According to r²SCAN+rVV10, LuAu2 in No. 139 (spin-unpolarized) has a formation energy of -0.92 eV per atom.
At the r²SCAN level, Hf2NbN3 in No. 187 shows a formation energy of -1.52 eV per atom.
At the r²SCAN level, LaTh2Se4 in No. 65 shows a formation energy of -1.97 eV per atom.
According to r²SCAN+rVV10, SrBiSbO6 in No. 149 has a formation energy of -1.84 eV per atom.
At the r²SCAN level, CaNd2Pd2 in No. 127 shows a formation energy of -0.66 eV per atom.
At the r²SCAN level, BaLa3Ru2 in No. 191 shows a formation energy of -0.13 eV per atom.
According to r²SCAN+rVV10, YBeGe in No. 194 has a formation energy of -0.78 eV per atom.
At the r²SCAN+D4 level, HfZrO2(TeO3)2 in P21 shows a formation energy of -2.44 eV per atom.
At the r²SCAN level, Pd2TiAl in No. 194 shows a formation energy of -0.69 eV per atom.
At the r²SCAN level, ordered BaCd0.8Zn1.2O3 in No. 71 shows a formation energy of -1.92 eV per atom.
At the r²SCAN level, YNbO4 in I41/amd shows a formation energy of -3.34 eV per atom.
According to r²SCAN, LiGdCu2P2 in No. 164 has a formation energy of -0.90 eV per atom.